[r²SCAN] low-density a-InGaZnO4 (ρ = 5.24 g/cm³), Ga atom (bonded to 4 O; 3.85 Å from the defect) at an O vacancy (charge +2; the missing O was bonded to 2 In and 2 Zn; nearest metals Zn at 2.3 Å, In at 2.5 Å, Zn at 3.1 Å, Ga at 3.3 Å and In at 3.3 Å) (remark: not checked against measurements; a learned potential made the glass; without the cell's charged background, about 0.2 eV higher per unit of positive charge; with the core hole its sign may differ): Ga 1s binding energy shift without final-state effects, relative to the Ga average in the defect-free film = -0.03 eV, defect-induced initial-state shift in the Ga 1s binding energy of the same atom = 0.00 eV